- polar-face SiO2/4H-SiC structure with one C atom near the interface replaced by S, SiO2 on silicon-face (0001) 4H-SiC, site in the SiC 1.2 Å away from interface 1, with 4 nearest-neighbour Si: r2SCAN (remark: one site in one model; the same calculation in HSE06 missed its lab check) ε(+2/0) − E_VBM, 4H-SiC 2.12 eV